Computed values

Tl2SrPb2Se4 in C2/m, on the lattice of Cs2SrPb2Se4
functional: HSE06
remark: without LO-TO splitting
highest zone-center phonon: 167 cm⁻¹

Ta₂PdAuAl₂ in C2/m
functional: PBEsol
remark: without LO-TO splitting
highest zone-center phonon: 491 cm⁻¹

Zr₃S₃SeTe₂ in P31m
functional: rVV10
volume: 26.6 Å³ per atom

Y₂Rh₄GaB₃C₂ in Amm2
functional: PBEsol
formation energy: -0.46 eV per atom

ordered LuAl₀.₅Ga₀.₅WO₆ in P-3
functional: r2SCAN
density: 8.309 g/cm³
mean distance to the nearest neighbour: 1.894 Å
lattice constant a: 5.189 Å
lattice constant c: 8.624 Å
mean distance from the Lu site to its 6 nearest neighbours: 2.245 Å

GdY₃Ir₆Ga₂ in R3m
functional: PBEsol
volume: 17.5 Å³ per atom

Cd2Al in Cmmm
functional: SG4
volume: 19.8 Å³ per atom

MgTaVO₂F₈ in Cm
functional: GW (G0W0 from r²SCAN)
calculated smallest direct gap: 6.457 eV

WSnMo₂S₈ in P-6m2
functional: PBEsol+DMFT
largest lasting moment of a d shell in the paramagnet: 0.000 μB
largest instantaneous moment of a d shell: 1.738 μB

Fe2RuIn3 in P4/mmm
functional: MGGAC
density of states within about 0.2 eV of the Fermi level: 0.601 states/eV per atom
spin polarisation near the Fermi level: -37.50 %
largest spin moment on one atom: 2.538 μB

In₅GaAs₄Sb₂ in C222
functional: LDA
volume: 28.6 Å³ per atom

CsGaSe₂ in C2/c
functional: r²SCAN+SOC
formation energy: -1.17 eV per atom

Mg₃Au₂Cu in Cmmm
functional: PBEsol
formation energy: -0.42 eV per atom

ordered Sr₀.₂₅Ca₀.₇₅Ge in Cm, -1% uniaxial strain parallel to [100]
functional: r2SCAN
density of states within about 0.2 eV of the Fermi level: 0.353 states/eV per atom
energy relative to the unstrained cell: 0.674 meV/atom
uniaxial stress, positive in tension: -0.902 GPa

Zr₂S in P-3m1
functional: r2SCAN
lattice constant a: 3.528 Å
lattice constant c: 5.658 Å
density: 5.841 g/cm³
mean distance to the nearest neighbour: 2.586 Å

MnCoRuSn in Pmmm
functional: HSE06
remark: doubtful
lowest optical phonon at the zone centre (negative if imaginary): 112.3 cm⁻¹